compound	space group	method	remark	result
rhombohedral Fe5Co3Pt2	No. 166	PET-OMat-S (machine-learned potential)	without LO-TO splitting	highest-frequency Γ mode without LO–TO splitting 249 cm-1
W2F5	Imma	PBEsol	doubtful: the cells may be in different spin or electronic states, so their differences needn't come from the stated change	mean atomic volume 17.7 Å3/atom